With r²SCAN+rVV10, we obtain for the (011) facet of monopotassium cyanamide (P2₁2₁2₁) (terminated by H over NH) a calculated surface gap of 4.05 eV.
With DFT (r2SCAN), we obtain for the (101) facet of Mg₅Rh₄Au (P4/mmm) (terminated by half a plane of MgAu over MgRh) an E_surf of 1.76 J/m².